Computed values

* (001) cristobalite-type GeO2 surface (P41212), 12.6-Å-thick slab: vdW-DF (remark: doubtful: it includes the strain energy of another functional's geometry) surface energy per unit area 1.4 J/m^2
* (001) MoFe2B4 surface (Immm), 6.3-Å-thick slab: PBEsol magnetic moment 0.5 μB/atom